| Compound | Space group | System | Method | Remark | Density of states at the Fermi level [states/(eV atom)] |
|---|---|---|---|---|---|
| WC | P-6m2 | W lattice sites left vacant at random, W-site fraction 12%, overall site fraction 5.9/100 | r2SCAN on PBEsol geometries | some light atoms bonded to each other | 0.27 |
| Pd2Al3 | P-3m1 | randomly placed Pd vacancies, 6.0 per 100 lattice sites, or 15% of the Pd sites | LDA on PBEsol geometries | - | 0.28 |
| Cu | Fm-3m | free-standing wire, 1.57 nm across and running along [110],, 43 atoms per unit cell | r2SCAN | - | 0.272 |
| VSi₂ | P6₂22 | randomly distributed substitutional Si on V sites, V-site fraction 37%, overall site fraction 12.2/100 | r2SCAN on PBEsol geometries | the lattice partly rebuilt itself on relaxing; not fully relaxed | 0.40 |